First-principles data

* tin-doped cubic-phase SrTiO3 (Pm-3m) (Sn on 3.7% of Ti sites, 6.2×10²⁰ Sn atoms per cm³), neutral dopants in a periodic supercell, undoped r2SCAN lattice parameters, without SOC: LAK on r2SCAN geometries (remark: not checked against measurements; forms that distort the whole host were lower) shift on doping of the lowest level into which the conduction band edge splits 0.028 eV, spectral weight of the lowest level into which the conduction band edge splits 82 %, shift on doping of the second-lowest level into which the conduction band edge splits 0.318 eV, spectral weight of the second-lowest level into which the conduction band edge splits 14 %
* Re_3/ZrN(100) (clean surface), without surface reaction: DFT (PBEsol) (remark: the same calculation in r2SCAN+rVV10 missed its lab check) energy of the heaped or upright form less the flat-lying form 1.32 eV
* w-AlN, (N_i–Hf_Al) defect complex, charge +1, spin 1/2, about C1 symmetry, nucleus: Al with 4 N at 1.86 to 1.93 Å, 2.35 Å from the atom with the most spin: HSE06 hybrid DFT (remark: the isotropic part lacks core polarization) principal ²⁷Al hyperfine value (smallest in size) 16.9 MHz, principal ²⁷Al hyperfine value (middle in size) 17.4 MHz, principal ²⁷Al hyperfine value (largest in size) 30.7 MHz
* interstitial O in non-crystalline In-Ga oxide of metal ratio In:Ga = 1:1, where, in charge state 0, a peroxide bond joins an O lying 1.94 Å from Ga and 2.27 Å from In to an O lying 1.89 and 2.07 Å from two Ga atoms: r2SCAN meta-GGA (remark: a learned potential made the glass; not checked against measurements, and a related check on crystals missed; a single hole may be bound too weakly; one site in one model) effective correlation energy U -0.63 eV
* Si(001)-2×1 with all other surface sites capped by H, band of the umbrella of SiH3 bonded to Si (one mode per cell) at the reacting site after the step SiH3CH3(g) → SiH3* + CH3* (at the two atoms of one dimer (bare Si and bare Si)), 2.4 nm² per periodic cell: DFT (PBEsol) (remark: not checked against measurements; the product may have lower forms; rough, from few k-points) infrared intensity (per cell, summed over both in-plane directions) 130 km/mol
* gas-phase reaction RhH(PF3)4 + HCl → RhCl(PF3)4 + H2: ωB97M-V//ωB97X-D3(BJ) (remark: this method missed its lab check on activation energies) activation enthalpy at 298 K (from separated reactants, singlet path) 146.3 kJ/mol
* ordered Mg0.5Zn0.5O (#26), Rh_Mg defect, alloy with ordered site occupancies: r2SCAN meta-GGA (remark: the spin is unsure) unpaired electrons (charge +3) 0.0, unpaired electrons (charge +2) 1, unpaired electrons (charge 0) 3, local moment on the Rh atom (charge +2, in its PAW sphere) 0.62 μB, local moment on the Rh atom (charge 0, in its PAW sphere) 2.26 μB
* crystalline InAlP2 (P-4m2) with 6.8×10²⁰ cm⁻³ of Be impurities at 6.25% In-site occupancy, ordered alloy, neutral dopants in a periodic supercell, undoped r2SCAN lattice parameters, without SOC: TASK on r2SCAN geometries (remark: not checked against measurements) band velocity relative to the undoped band's (corrected for the array's band folding, at the Fermi surface) 0.99, spectral weight kept by the unfolded band (at the Fermi surface) 97 %, share of the band on Be (at the Fermi surface) 0.7 %, share of the band on the replaced atom before doping (at the Fermi surface) 1.0 %
* gas-phase protolysis of the titanium complex Ti(CH3CH(CH3)O)4 by HI to give Ti(CH3CH(CH3)O)3I + CH3CH(CH3)OH: transition-state theory with Eckart tunneling on PBE0-D3(BJ)//ωB97X-D3(BJ) (remark: the same calculation in ωB97M-V missed its lab check on rates; overstated, as the saddle lies below the reactants; another path may be far faster) log10 of the rate constant in cm³ molecule⁻¹ s⁻¹ (100 °C, high-pressure limit) -9.7, log10 of the rate constant in cm³ molecule⁻¹ s⁻¹ (200 °C, high-pressure limit) -10.2, log10 of the rate constant in cm³ molecule⁻¹ s⁻¹ (300 °C, high-pressure limit) -10.8, log10 of the rate constant in cm³ molecule⁻¹ s⁻¹ (400 °C, high-pressure limit) -11.2
* interface model of orthorhombic Hf0.5Zr0.5O2(100) on a-SiO2, Hf atom (bonded to 6 O at 1.98 to 2.41 Å and 2 F at 2.09 to 2.35 Å; bonded to the added F; 1.4 Å into the orthorhombic Hf0.5Zr0.5O2 from the interface) at an O vacancy with added 2 F (charge +2; 0.3 Å into the orthorhombic Hf0.5Zr0.5O2 from the interface) in a stack: HSE06 ΔSCF (remark: atoms' shifts narrowly missed their lab check; one small model of the interface; the alloy is an ordered stand-in; the defect has rebonded away from its first site; the frozen core made Hf's shifts 21% too large in test molecules) core-level Hf 4f binding-energy shift (relative to the same atom without the defect) 1.51 eV
* α-cristobalite SiO2(101) with 4.9 single silanols per nm², reaction O-Zr(NEtMe)3* → O-Zr(NEtMe)(NMeCHMe)* + HNEtMe (hydrogen transfer between ligands; following O-H* + Zr(NEtMe)4 → O-Zr(NEtMe)3* + HNEtMe; the grafted Zr is bonded to one O and one OH of the surface), 1.63 nm² cell: HSE06-D3(BJ)//r2SCAN+rVV10 (remark: not checked against measurements; other bonds change too) reverse barrier (from the adsorbed products) 0.87 eV, overall barrier (largest rise from any state to a later one, desorption included) 1.67 eV
* gaseous MnH, name: manganese monohydride: binary-encounter-Bethe (BEB) theory on G0W0 levels//ωB97X-D3(BJ) (remark: not checked against measurements; a ground state's spin is unsure) peak total electron-impact ionization cross section 4.89 Å², electron energy at the peak of the ionization cross section 58 eV
* titanium boride (TiB2) (#191), F_i defect, lowest-energy site, F coordinated by 1 B and 3 Ti, F from HF with H2 as by-product: PBEsol on rescaled r2SCAN geometries (remark: not checked against measurements) solution energy (without zero-point energy) 6.63 eV, solution energy (with zero-point energy from r2SCAN) 6.61 eV
* baddeleyite-type HfO2, (O_i–Nb_Hf) defect complex, charge -2, spin 1/2, about C1 symmetry, nucleus: O with 3 Hf at 2.14 to 2.21 Å and 1 Nb at 2.32 Å, 2.32 Å from the atom with the most spin: HSE06 hybrid DFT principal ¹⁷O hyperfine value (smallest in size) 0.99 MHz, principal ¹⁷O hyperfine value (middle in size) 1.73 MHz, principal ¹⁷O hyperfine value (largest in size) -5.13 MHz, core-polarization part of the isotropic ¹⁷O hyperfine coupling 0.72 MHz
* rutile O2Sn, Mn_Sn defect, charge -1, spin 2, about C2h symmetry, nucleus: Sn with 6 O at 2.01 to 2.09 Å, 3.16 Å from the atom with the most spin, mean of 2 alike: HSE06 hybrid DFT (remark: the isotropic part lacks core polarization) principal ¹¹⁹Sn hyperfine value (smallest in size) -45.7 MHz, principal ¹¹⁹Sn hyperfine value (middle in size) -46.5 MHz, principal ¹¹⁹Sn hyperfine value (largest in size) -50.7 MHz
* Al(C2H5)3* → Al(C2H5)2* + C2H5* on Al/Al3Ti(110) (Al-terminated substrate, 17.1 added Al/nm²), slab cell with a surface area of 1.4 nm²: harmonic transition-state theory on RPBE//rev-vdW-DF2 (remark: the surface itself rearranges; may be too fast, as any rise to the separated fragments isn't counted; the reactant is unbound in this method, so this means little) log10 of the forward rate constant in s⁻¹ (200 °C) 11.3, log10 of the forward rate constant in s⁻¹ (300 °C) 11.5, log10 of the forward rate constant in s⁻¹ (400 °C) 11.7